1. amorphous HfO<sub>2</sub> surface bearing 6.7 OH groups per nm², reaction [C2H2N3]* + HfCp(NMe2)3 → NMe2* + [C2H2N3]Hf(C5H5)(NMe2)2* (HfCp(NMe2)3 = (cyclopentadienyl)tris(dimethylamido)hafnium) at a full inhibitor layer of 1,2,4-triazole (bound by triazole + OH* → C2H2N3* + H2O; 4.2 per nm²), 1.19 nm² cell, gas at 10 Pa: transition-state theory on HSE06-D3(BJ)//r²SCAN+rVV10 (remark: not checked against measurements; an unconfirmed saddle; one patch of a glass that a learned potential made; with estimated vibrations) Arrhenius activation energy of the reaction from the adsorbed state (250 °C) 2.01 eV, log10 of the rate constant of the reaction from the adsorbed state in s⁻¹ (250 °C) -6.3, log10 of the reverse rate constant in s⁻¹ (250 °C) -2.6, log10 of the forward rate per site in s⁻¹, ignoring the reverse reaction (250 °C) -17.8